Formula  Space group  Case  Method  Remark  Result
Si(100)-(2×1), with one NH2 and one H on each dimer, and every NH2 on the same side of the row  -  intact adsorbed SiCl4, coverage 0.85 per nm²  r2SCAN on r2SCAN+rVV10 geometries  -  change in vacuum level on adsorption (after minus before) 1.04 eV
gaseous TaCl3(OtBu)  -  name: (tert-butoxo)trichlorotantalum  G0W0@ωB97X-D3(BJ)//ωB97X-D3(BJ)  not checked against measurements  electron binding energy of occupied level 1, numbered downward from the highest with degenerate levels taken together 7.0 eV; electron binding energy of occupied level 2, numbered downward from the highest with degenerate levels taken together 11.2 eV; electron binding energy of occupied level 3, numbered downward from the highest with degenerate levels taken together 11.4 eV; electron binding energy of occupied level 4, numbered downward from the highest with degenerate levels taken together 11.5 eV; electron binding energy of occupied level 5, numbered downward from the highest with degenerate levels taken together 11.8 eV; electron binding energy of occupied level 6, numbered downward from the highest with degenerate levels taken together 12.1 eV
amorphous Ga-Zn mixed oxide with a molar Ga-to-Zn ratio of 2:1  -  O atom (bonded to 3 Ga at 1.84 to 1.95 Å), quenched, defect-free, sample ID 5  r2SCAN  such values missed their lab check; a learned potential made the glass  ¹⁷O quadrupole coupling constant (C_Q) 5.88 MHz; η (EFG) 0.10
gas-phase dissociative electron attachment e⁻ + La(OH)(OEt)2 → La(OEt)2 + OH⁻  -  -  ωB97M-V//ωB97X-D3(BJ)  not checked against measurements  reaction threshold energy from thermochemistry at 0 K 3.52 eV
amorphous Ga-Zn mixed oxide with a molar Ga-to-Zn ratio of 5:1  -  O atom (bonded to 2 Ga; 3.34 Å from the defect) at interstitial H (charge +1; as a hydroxyl; nearest metals Ga at 2.3 Å, Zn at 2.4 Å, Zn at 2.8 Å, Ga at 3.0 Å and Ga at 3.3 Å)  r2SCAN  such values missed their lab check; a learned potential made the glass  ¹⁷O quadrupole coupling constant (C_Q) 5.19 MHz; η (EFG) 0.35
substrate-free HfO₂ film with a thickness of 8 cation layers, cut parallel to the (101) plane of the polar Pca21 crystal  -  polar c axis, 1 O adsorbed as peroxide per 36 Å² cell on each surface  LDA on r2SCAN+rVV10 geometries  not checked against measurements; it may have no barrier to the lower form; only metastable  vacuum level of the positively polarized surface relative to the negatively polarized surface -2.70 eV
gaseous SnCl4  -  name: tin tetrachloride  binary-encounter-Bethe (BEB) theory on G0W0 levels//ωB97X-D3(BJ)  not checked against measurements  electron-impact ionisation rate coefficient for Maxwellian electrons at kT = 2 eV 2.2e-16 m³/s; electron-impact ionisation rate coefficient for Maxwellian electrons at kT = 3 eV 2.5e-15 m³/s; electron-impact ionisation rate coefficient for Maxwellian electrons at kT = 5 eV 2e-14 m³/s; electron-impact ionisation rate coefficient for Maxwellian electrons at kT = 10 eV 1.1e-13 m³/s
4H-SiC  P63mc  P on Si's site next to interstitial N, 4H polytype, charge +1, C1 symmetry, local vibrational mode: the 3rd highest of 4  r2SCAN  may lie within the host's longitudinal optical band  kinetic energy distribution (KED) fraction for the N atom in the defect 0.72; fractional contribution to the mode kinetic energy from a Si neighbour 1.70 Å away from the N of the defect 0.12; fractional contribution to the mode kinetic energy from a Si neighbour 1.72 Å away from the N of the defect 0.07; angle of the mode eigenvector to the crystallographic c axis at the defect's nitrogen atom 35 degrees
carbon (C)  Fd3̄m  substitutional Zn dopant, overall spin moment 2 μB when the defect charge is 0, 1 μB when it is -1  HISS  the spin is unsure; this method missed its lab check  charge-state transition level (0/-1) referenced to the VBM 2.20 eV; charge-state transition level (0/-1) under the CBM 3.82 eV
wurtzite gallium nitride  -  Li–Mn complex (Li_Ga–Mn_Ga), lowest formation energy configuration for each q  HSE06  not checked against measurements  variation in defect formation energy with Fermi level at the top of the valence band, charge state -2, isotropic volume change of -1.5% 60 meV; variation in defect formation energy with Fermi level at the top of the valence band, charge state -2, isotropic volume change of +1.5% -70 meV; change in defect formation energy at -2% biaxial strain in the (001) plane for charge state -2, with the Fermi level at the VBM -7 meV; change in defect formation energy at +2% biaxial strain in the (001) plane for charge state -2, with the Fermi level at the VBM -424 meV; formation energy at -1% strain under [100] uniaxial stress relative to the unstrained crystal, charge state -2, energetically most favourable orientation, Fermi level at the valence band maximum -75 meV; formation energy at +1% strain under [100] uniaxial stress relative to the unstrained crystal, charge state -2, energetically most favourable orientation, Fermi level at the valence band maximum -103 meV
the reaction N2H4* → NH2NH* + H* on Rh(211) precovered with 1.7 hfac per nm²  -  1.78 nm² cell, hfac: hexafluoroacetylacetonate  optB88-vdW//rev-vdW-DF2  the same calculation in rev-vdW-DF2 missed its lab check on clean surfaces' barriers; the layer rearranges into a higher form than its reference, and a lower one may exist; the layer has a lower arrangement that the search missed; the barrier may be too high, as the path starts above the reactants' lowest state; the search may have missed a lower arrangement of the layer  activation barrier relative to the adsorbed reactant 1.42 eV; ETS − E(separately adsorbed products) 1.21 eV
near-interface V_O–Cl defect in an a-HfO₂/ML WS₂ stack  -  1.1 Å into the a-HfO₂ from interface 1  HISS  one site in one model; not checked against measurements  energy gain on capture of a free Cl atom (positive if bound) without change of the charge state +1 4.70 eV